DFT results

PBEsol gives the (100) face of ScIn$_{3}$GaN$_{5}$ (Imm2, No. 44) (6.9 Å film) (remark: doubtful: the cells may differ in a second way, such as a distortion that only some of them made, so their differences needn't come from the stated change) an electron affinity of 4.44 eV.
r²SCAN gives the (110) face of HfTi$_{2}$C$_{2}$N (I4mm, No. 107) (4.4 Å film) a work function of 3.02 eV.
TASK predicts that N$_{\mathrm{S}}$ in Ba$_{3}$SSe$_{2}$ (P$\bar{3}$m1, No. 164) (1 in 4) has a net spin moment of the cell of 1 μB and a largest spin moment on one atom of 0.354 μB.
HISS gives the (11$\bar{2}$0) face of Ti$_{2}$AlC (R3m, No. 160) (9.1 Å film) (remark: doubtful: it includes the strain energy of another functional's geometry) a surface energy of 2.70 J/m².
r²SCAN gives Ta$_{\mathrm{Ti}}$ (site 2 of 2) in Ti$_{8}$GaC$_{4}$ (C2/m, No. 12) (1 in 16) a density of states within about 0.4 eV of the Fermi level of 0.535 states/eV per atom.
r²SCAN gives Sn$_{\mathrm{i}}$ (q = 0) in ZrTaSn$_{2}$S$_{8}$ (P2/m, No. 10) (24-atom cell, from the pure elements) (remark: doubtful: it includes the strain energy of another functional's geometry) a formation energy of 1.65 eV.
r²SCAN predicts that MnPdAu4Ni6 (Pmm2) has a net magnetic moment of 0.63 μB per atom.
PBEsol gives Cr$_{\mathrm{Si}}$ in wurtzite-derived BeSiN$_{2}$ (1 in 8) a substitution energy of 3.35 eV.
r²SCAN predicts that Ti$_{6}$CN$_{2}$ (P4$_{2}$/mnm, No. 136) has a formation energy of -1.25 eV per atom.
r²SCAN gives Ta$_{2}$Se (P4/nmm, No. 129) a density of states within about 0.4 eV of the Fermi level of 0.561 states/eV per atom.
PET-OMat-S (machine-learned potential) predicts that CuAg$_{3}$Cd$_{2}$Si$_{2}$Te$_{8}$ (C2, No. 5) has a transverse speed of sound in a polycrystal of 1.663 km/s and an elastic Debye temperature of 176.0 K.
HSE06 predicts that the (010) face of CdZn$_{2}$Se$_{3}$ (Cc, No. 9) (12.3 Å film) has an electron affinity of 3.83 eV.
r2SCAN+rVV10 gives Tl$_{2}$MnCl$_{2}$Br$_{4}$ (I4/mmm, No. 139) (remark: doubtful: it includes the strain energy of another functional's geometry) a formation energy of -1.16 eV per atom.
HSE06 predicts that Li$_{2}$PbF$_{6}$ (R3, No. 146) has a calculated widest gap near the Fermi level of 5.700 eV and a calculated gap between filled and empty levels of 5.700 eV.
LDA gives As$_{\mathrm{O}}$ in powellite (CaMoO$_{4}$) (1 in 16) a net spin moment of the cell of 1 μB and a largest spin moment on one atom of 0.524 μB.
mTASK gives the (100) face of ScAuAg (P4/nmm, No. 129) (7.0 Å film) a work function of 2.93 eV.
PBEsol predicts that O substituting for Br in Ca4N2BrI (R-3m) (1 in 4) (remark: doubtful: the moment doesn't fit the electron count, so bands are partly filled on this k-mesh) has a net spin moment of the cell of 0.720 μB and a largest spin moment on one atom of 0.397 μB.
r2SCAN-L predicts that Cd$_{\mathrm{Al}}$ (next to 8 Al, 2 Sc and 2 Ti) in ScTiAl$_{6}$ (P4/mmm, No. 123) (1 in 24) has a density of states within about 0.4 eV of the Fermi level of 0.394 states/eV per atom.
r2SCAN+D3(BJ)-ATM gives the (100) face of Nb$_{4}$W$_{5}$ (I4/mmm, No. 139) (4.8 Å film) a work function of 3.86 eV.
r²SCAN predicts that Fe$_{4}$Pt$_{3}$Pd (P4/mmm, No. 123) has a density of states within about 0.4 eV of the Fermi level of 0.620 states/eV per atom, a spin polarisation near the Fermi level of -57.42 % and a largest spin moment on one atom of 3.282 μB.
r2SCAN+D3(BJ) predicts that Hf$_{2}$VSnSe$_{8}$ (P2/m, No. 10) (remark: not the ground state) has a volume of 24.3 Å³ per atom.
r2SCAN+SOC gives Sn$_{\mathrm{Au}}$ (q = 0) (next to 1 Au, 1 In and 6 Sn) in PdAu$_{3}$In$_{3}$Sn$_{3}$ (P3m1, No. 156) (30-atom cell, from the pure elements) (remark: doubtful: it includes the strain energy of another functional's geometry) a formation energy of 1.00 eV.
TASK gives the (010) face of TiSi2-type RuAl$_{2}$ (8.0 Å film) (remark: doubtful) a work function of 4.68 eV.
r²SCAN gives the (110) surface of Ca3MgIn4 (P4/mmm) (5.3 Å film) (remark: doubtful: the cells may differ in a second way, such as a distortion that only some of them made, so their differences needn't come from the stated change) a density of states within about 0.2 eV of the Fermi level of 0.452 states/eV per atom.
LDA predicts that the (100) surface of BaIn2Te4 (I422) (16.9 Å film) has an ionization potential of 5.63 eV.
r²SCAN gives V$_{\mathrm{S}}$ (q = 0) (site 1 of 3) in a sheet of ordered HfS$_{1.5}$Te$_{0.5}$ (36-atom cell) a height between the outermost atoms of 3.329 Å, a mean outward shift of the defect site's first shell of neighbours of 0.417 Å and a largest shift of a host atom of 0.426 Å.
PBEsol gives Cl substituting for Te in ZrTe (P-6m2) (1 in 18) a density of states within about 0.4 eV of the Fermi level of 0.376 states/eV per atom.
PET-OMat-S (machine-learned potential) gives the (110) surface of BaAs2Te2Se6 (P-1) (8.6 Å film) a surface energy of 0.10 J/m².
PET-OMAD-S+D3(BJ) (machine-learned potential) predicts that Cd4ZnS4Te (R3m) has a volume of 24.5 Å³ per atom.
HSE06 predicts that the (10$\bar{1}$0) face of Ba$_{2}$Sr$_{7}$ (P$\bar{3}$m1, No. 164) (11.6 Å film) has a density of states within about 0.2 eV of the Fermi level of 1.390 states/eV per atom.
r²SCAN predicts that a (10$\bar{1}$0) thin film of Ca$_{3}$RhIn$_{3}$Ge$_{2}$ (about 13 Å thick (on the ordered crystal's own axes), with Ba for the outermost Ca) has a work function of 2.10 eV.
r2SCAN+SOC gives the (010) face of ScZrGa$_{4}$ (Imm2, No. 44) (13.1 Å film) a density of states within about 0.2 eV of the Fermi level of 0.505 states/eV per atom.